{"formula": "wurtzite cadmium(II) selenide", "sg": "P6_3mc", "case": "Ti_Cd", "xc": "DD-RSH-CAM", "minimum Ti–Se interatomic distance in charge state +2 [Å]": 2.40, "off-center displacement of Ti (charge state +2) [Å]": 0.01, "minimum Ti–Se interatomic distance in charge state +1 [Å]": 2.52, "off-center displacement of Ti (charge state +1) [Å]": 0.01, "minimum Ti–Se interatomic distance in charge state 0 [Å]": 2.62, "off-center displacement of Ti (charge state 0) [Å]": 0.02}
{"formula": "2H-tungsten(IV) selenide", "case": "Ti_i", "xc": "DD-RSH-CAM", "minimum Ti–Se interatomic distance in charge state +2 [Å]": 2.60, "minimum Ti–Se interatomic distance in charge state +1 [Å]": 2.60, "minimum Ti–Se interatomic distance in charge state 0 [Å]": 2.60}
{"formula": "alpha-germanium(II) selenide", "case": "Ti_Ge", "xc": "DD-RSH-CAM", "minimum Ti–Se interatomic distance in charge state +1 [Å]": 2.56, "off-center displacement of Ti (charge state +1) [Å]": 0.50, "minimum Ti–Se interatomic distance in charge state 0 [Å]": 2.65, "off-center displacement of Ti (charge state 0) [Å]": 0.62}